2H-MoTe2, Na in an interstitial position (Na_i); r2SCAN+rVV10; Bader charge of the Na atom in charge state +1: 0.80 e
gas-phase reaction Cu(iPrCp) → Cu + iPrCp; a collision-limit estimate on CCSD(T)//PBE0-D3(BJ) (remark: not checked against measurements; the program warned about an electronic state); log10 of an upper bound on the high-pressure rate constant in s⁻¹ at 200 °C: -10.8; log10 of an upper bound on the high-pressure rate constant in s⁻¹ at 300 °C: -6.0; log10 of an upper bound on the high-pressure rate constant in s⁻¹ at 400 °C: -2.6
single Pt adatom at a square-microfacet (A-type) step on the Zn(0001) surface; PBEsol (remark: the same calculation in r2SCAN+rVV10 missed its lab check on metal adatoms; the adatom is metastable, as it's lower once it enters or rearranges the surface); E_ads at the step foot (vs. free atom, negative = bound): -6.395 eV
O vacancy near an interface of the ZrO2/SiO2/Si(001) stack, 2.3 Å into the amorphous SiO2 from interface 3, the second interface of SiO2 with ZrO2, at a site bonded to 2 Si, Fermi level at the VBM of Si, against O2 molecules; HSE06 (remark: one site in one model; not checked against measurements); formation energy, charge state 0: 5.64 eV
Mo (Im-3m), interstitial-substitutional C-F pair, with F replacing Mo and displaced from the ideal lattice site,, periodic simulation cell of 108 sites; PBEsol on rescaled r2SCAN geometries (remark: not checked against measurements; may include binding to the vacancy beside F; the interaction reaches far, so further shells and periodic images may matter); binding energy Eb in the most energetically favorable arrangement identified (positive values indicate attraction): 1.536 eV
reaction Ru(CH3)Cp(CO)2* → Ru(cyclo[CCHCHCHCH])(CH3)(CO)2* + H* on Ru(0001) precovered with 1.9 (Cp) per nm², surface cell area 1.59 nm²; RPBE//rev-vdW-DF2 (remark: the reactant is unbound in this method, so this means little); forward activation barrier from the adsorbed reactant: 0.55 eV
gaseous WOCl3, name: trichlorooxotungsten; binary-encounter-Bethe (BEB) theory on G0W0 levels//ωB97X-D3(BJ) (remark: not checked against measurements); Maxwellian electron-impact ionization rate coefficient at Te = 2 eV: 3.1e-16 m³/s; Maxwellian electron-impact ionization rate coefficient at Te = 3 eV: 2.8e-15 m³/s; Maxwellian electron-impact ionization rate coefficient at Te = 5 eV: 2e-14 m³/s; Maxwellian electron-impact ionization rate coefficient at Te = 10 eV: 1.1e-13 m³/s
single Mn adatom at a square-microfacet (A-type) step on the Ir(111) surface; transition-state theory on r2SCAN+rVV10 (remark: this method missed its lab check on barriers); step-edge diffusion hop rate per path along the lower side of the step at 25 °C: 940 s⁻¹; step-edge diffusion hop rate per path along the lower side of the step at 100 °C: 84000 s⁻¹; step-edge diffusion hop rate per path along the lower side of the step at 250 °C: 1.4e+07 s⁻¹; step-edge diffusion hop rate per path along the lower side of the step at 400 °C: 2.5e+08 s⁻¹
O vacancy near the interface of monoclinic HfO2(001) on amorphous SiO2, 2.2 Å into the amorphous SiO2 from interface 1, total charge 0, reaction: among the atoms of Si-Si + HCl, a step that breaks Si-Si and Cl-H and forms Hf-Cl, Hf-O, Si-Cl, Si-O and Si-H; HSE06 (remark: one path at one site in one model; not checked against measurements); energy difference between final and initial states, E_f − Ei: -2.16 eV
a-InGaO (In:Ga = 2:1), metal with a share of the trapped electrons at interstitial H (charge -1; with two electrons trapped on metals); LAK ΔSCF on r2SCAN geometries (remark: not checked against measurements; a learned potential made the glass; most sites may ionize in a larger cell; some sites aren't minima in HSE06; most sites include a lasting rearrangement of the glass; most sites are probably less stable than at charge +1); 1σ spread of the Ga 2p core-level binding-energy shift over 10 sites where that atom is Ga: 0.21 eV
reaction Pt(CH2CHCH2)2* → Pt(CH2CHCH2)(CH2CHCH)* + H* on Si-terminated PtSi(011) (axes b < a < c) precovered with 3.8 CH3 per nm², surface cell area 1.58 nm²; RPBE//rev-vdW-DF2 (remark: the layer rearranges into a higher form than its reference, and a lower one may exist; the barrier may be too high, as the path starts above the reactants' lowest state; the barrier may be too low, as DFT didn't follow the whole path); forward activation barrier from the adsorbed reactant: 1.41 eV
a-InGaO (In:Ga = 1:5), O atom (bonded to 2 In and 1 Ga at 1.82 to 2.13 Å), pristine, quenched model 7; r2SCAN (remark: such values missed their lab check; a learned potential made the glass); ¹⁷O C_Q: 5.03 MHz; electric-field-gradient (EFG) asymmetry η: 0.12
N on Si's site with added H near the interface of SiO2 on Si0.75Ge0.25(001) strained to Si, in the Si0.75Ge0.25, 8.1 Å away from interface 1; TASK (remark: one site in one model; shallow levels aren't counted; the passivant doesn't stay bonded at the defect); stable charge from the valence band maximum to the conduction band minimum of Si0.75Ge0.25: 0.00 e
SiO2(101) surface in the α-cristobalite phase with a silanol number of 4.9 OH/nm² (single silanols), etch step (*CH2)SiF3 + HF(g) + NH3(g) → *CH3 + NH3(g) + SiF4(g) (HF breaking the last Si-C back bond, with NH3 as the proton's relay), 1.63 nm² surface cell; r2SCAN+rVV10 (remark: the saddle covers only a later part of the step); ΔZPE (separated reactants → TS): 0.12 eV
In-Ga-Zn oxide (amorphous, 2:1:2 metal atomic ratio), O atom (of a hydroxyl; neighbours Zn at 2.03 Å (which has 4 O), In at 2.15 Å (6 O), In at 2.29 Å (6 O); H at 1.011 Å; 1.01 Å from the defect) at interstitial H (charge +1; as a hydroxyl; nearest metals In at 2.6 Å, Zn at 2.7 Å, In at 2.7 Å, Ga at 2.7 Å and In at 3.0 Å); LAK on r2SCAN geometries (remark: such values missed their lab check; a learned potential made the glass); ¹⁷O C_Q: -4.36 MHz; electric-field-gradient (EFG) asymmetry η: 0.29
a-GaZnO (Ga:Zn = 1:5), O atom (neighbours Ga at 1.83 Å (which has 4 O), Zn at 1.96 Å (4 O), Zn at 1.99 Å (4 O), Zn at 2.44 Å (5 O)), defect-free quenched configuration #7, spectral broadening 1 eV, measured ZnO peak used as the energy calibration standard; LAK with a full core hole on r2SCAN geometries (remark: such values missed their lab check; a learned potential made the glass); O K-edge XANES onset energy at σ = 0.25 Mb: 531.91 eV; center of mass of the O K-edge XAS spectrum between 528 and 548 eV: 538.54 eV; O K-edge XANES peak energy (peak 1 of 3): 534.5 eV; photon energy of O K-edge absorption peak 2 of 3: 538.7 eV; O K-edge photoabsorption peak location (no. 3 of 3): 541.5 eV
H-adatom-decorated Y_W in isolated 1L 2H-WS2; HSE06 (remark: the same atoms are lower as another defect; a charge is only barely stable; such values missed their lab check); E(+/0) - E_VBM: 0.04 eV; E_CBM - E(+/0): 2.32 eV; CTL (+1/0) w.r.t. vacuum: -6.07 eV
wurtzite GaN with 8.33% In on the cation sublattice, (0001) epitaxial film, biaxial strain of -3%, alloy modelled by one Ga44In4N48 SQS, spatially uniform P reversal passing through hexagonal BN-like layers; r2SCAN+rVV10; average anion displacement relative to the cations: 1.393 Å; Z* of an anion averaged over its travel: -2.88 e
fluorinated anatase TiO2(101), with 5.2 terminal F and 5.2 bridging F per nm², after adsorbing 6.9 HF per nm², 1.16 nm² surface cell; r2SCAN+rVV10 (remark: a rebuilt layer, which a real surface needn't reach); mean Bader charge before modification of surface Ti bonded to 1 F of the added atoms: 2.38 e; mean net atomic charge (Bader) after modification, surface Ti with 1 added F neighbors: 2.40 e; average length of intact back bonds to F and O before modification, for surface Ti that bonds to 1 added F: 1.944 Å; post-modification mean length of intact back-bonds to F and O at surface Ti sites with 1 added F: 1.921 Å
a-GaZnO (Ga:Zn = 2:1), O atom (bonded to 2 Ga and 2 Zn; 2.98 Å from the defect) at an O vacancy holding one H (charge -1; as H on metal; the missing O was bonded to 3 Ga; nearest metals Ga at 1.2 Å, Ga at 1.8 Å, Ga at 2.8 Å, Ga at 2.9 Å and Zn at 3.5 Å); HSE06 on r2SCAN geometries (remark: such values missed their lab check; a learned potential made the glass; metals trap two of the electrons); ¹⁷O C_Q: 2.18 MHz
amorphous In-Ga-Zn oxide (In:Ga:Zn = 1:2:1), O atom (bonded to 3 Ga; 2.58 Å from the defect) at an O vacancy with two H 2.2 and 4.7 Å away (charge +2; as one H on metal and a hydroxyl; the missing O was bonded to 2 In, 1 Ga and 1 Zn; the metals nearest to the vacant site are Zn at 2.0 Å, Ga at 2.1 Å, In at 2.5 Å, In at 2.9 Å and Ga at 3.2 Å); r2SCAN (remark: not checked against measurements; a learned potential made the glass; without the cell's charged background, about 0.2 eV higher per unit of positive charge; with the core hole its sign may differ); O 1s binding energy shift in the initial-state approximation, relative to the O mean in the pristine film: 0.22 eV; initial-state O 1s core-level shift (CLS) from the same atom's binding energy in the pristine structure: 0.14 eV
missing In atom near the interface of Al2O3 on In0.5Ga0.5As(001) terminated by cations, 6.4 Å into the In0.5Ga0.5As from interface 2, the lower cation-terminated (001) face of In0.5Ga0.5As against Al2O3, at a site bonded to 4 As, Fermi level at the VBM of In0.5Ga0.5As, against tetragonal In; HISS (remark: one site in one model; a hybrid's energy for a metal is a doubtful reference; not checked against measurements); formation energy, charge state -1: 4.71 eV; formation energy, charge state -2: 5.12 eV; formation energy, charge state -3: 6.04 eV
In-Ga-Zn oxide (amorphous, 3:1:2 metal atomic ratio), Ga atom (bonded to 4 O; 3.39 Å from the defect) at an O vacancy holding two H (charge 0; as two H on metals; the missing O was bonded to 4 In; nearest metals In at 2.1 Å, In at 2.2 Å, In at 2.5 Å, In at 2.5 Å and Ga at 3.6 Å); r2SCAN (remark: such values missed their lab check; a learned potential made the glass); gallium-71 quadrupolar coupling C_Q: 9.3 MHz; electric-field-gradient (EFG) asymmetry η: 0.79
bare GaN(10-10) surface, ordered monolayer of the carboxylic acid C13H26O2 (R-COOH → RCOO* + H*, R = dodecyl, H* on a surface anion), 4.06 molecules/nm², 2 per cell; optB88-vdW on rev-vdW-DF2 geometries (remark: not checked against measurements); average reaction energy per adsorbate (uncoated surface and gas as reference, negative = favourable): -4.49 eV
the gas-phase dissociative electron attachment e⁻ + ZnCpCl → ZnCl⁻ + Cp; CCSD(T)//ωB97X-D3(BJ) (remark: not checked against measurements); 0 K thermochemical threshold energy: 1.09 eV
4H-SiC, vanadium at the Si position complexed with F in an interstitial position, 4H polytype, charge -1, spin 1/2, on the hexagonal site of Si, about Cs symmetry, nucleus: Si with 1 F at 1.88 Å and 4 C at 1.91 to 1.94 Å, 3.08 Å from the atom with the most spin, mean of 2 alike; DD-PBE0 on HSE06 geometries (remark: a mean over unlike nuclei or directions); N↑ − N↓ in the atom's Voronoi cell: 0.009 electrons
amorphous SiOₓ with x = 1.5 (modelled as Si44O66), reaction Si-O + HCl → Si-Cl + H-O of one molecule with one Si-O bond, at one 1.66 Å bond picked for a low transition state, with the attacked Si bonded to 3 O and 1 Si, and the leaving O to 2 Si at an angle of 121° to the bond; rev-vdW-DF2 on r2SCAN+rVV10 geometries (remark: not checked against measurements; the glass is a bond-switching model); pre-reaction complex (PRC) formation energy from the free gas molecule and the empty glass host: -0.02 eV
zeta-Nb2O5, Co at the Nb position (Co_Nb); DD-RSH-CAM; shortest Co–O separation, defect charge +3: 1.77 Å; off-centre displacement of the Co atom at charge +3: 1.47 Å; shortest Co–O separation, defect charge -1: 1.91 Å; off-centre displacement of the Co atom at charge -1: 0.20 Å; shortest Co–O separation, defect charge -2: 1.86 Å; off-centre displacement of the Co atom at charge -2: 0.16 Å
monoclinic HfO2(010) sandwiched between TiN(001) electrodes, O atom (bonded to 1 Mg at 1.92 Å, 1 Hf at 1.95 Å and 1 Ti at 1.96 Å; bonded to the added Mg; 2.0 Å into the monoclinic HfO2(010) from the electrode's outer plane) at Mg on Hf's site (3.2 Å into the monoclinic HfO2(010) from the electrode's outer plane) in a stack; r2SCAN ΔSCF (remark: atoms' shifts narrowly missed their lab check; one small model of the interface; the stack has a lower, rebuilt form); O 1s core-level shift relative to the same atom in the defect-free structure: -0.78 eV
CH3Cl* → CH3* + Cl*, Al/Cu-terminated η2-CuAl(001), axes b < c < a; rev-vdW-DF2 (remark: this method missed its lab check); forward activation barrier from the adsorbed reactant: 0.50 eV; Ea,app (from the gas-phase reactant): 0.06 eV
monoclinic HfO2 (P21/c), In–Cu complex (In_Hf–Cu_i), q = 0; r2SCAN (remark: such values missed their lab check); initial-state O 1s core-level binding-energy shift relative to the perfect crystal (single atom 3.0 Å from the defect center, highest value among 3 inequivalent sites at that distance): 0.53 eV; ΔEB(O 1s) w.r.t. perfect bulk (initial-state approx., 1 atom, 3.2 Å from defect center): -0.08 eV; ΔEB(O 1s) w.r.t. perfect bulk (initial-state approx., 1 atom, 3.5 Å from defect center): 0.05 eV; ΔEB(O 1s) w.r.t. perfect bulk (initial-state approx., 1 atom, 5.4 Å from defect center): 0.14 eV; ΔEB(O 1s) w.r.t. perfect bulk (initial-state approx., 1 atom, 5.7 Å from defect center): 0.12 eV
zinc-blende GaP (F-43m), vanadium (V, which isn't a vacancy) on Ga's site, in its lowest form at each charge; HSE06 (remark: not checked against measurements); E(0/−) - E_VBM: 1.62 eV; dε(0/-1)/dP, referenced to the VBM: 9 meV/GPa; pressure coefficient of the (0/-1) transition level relative to the conduction band, as depth below the CBM: -30 meV/GPa